DFT results

Rb₂BePo₂ (#72); r2SCAN+rVV10; electron mass parallel to the c-axis 0.18 m_e; electron effective mass along [010] 0.19 m_e; m_e* along a 0.19 m_e